Computed values

When FeIn₂VO₆ in Pca2₁ is calculated with r²SCAN+U, the D_calc is 6.06 g/cm^3 and the signed distance to the hull of all other phases (positive above) is 50 meV/atom.
When Al₂B₅ in C2/m is calculated with r2SCAN meta-GGA, the D_calc is 2.91 g/cm^3, the signed distance to the hull of all other phases (positive above) is 28 meV/atom, the E_coh is 5.48 eV atom⁻¹ and the DOS at EF is 0.14 per eV per atom.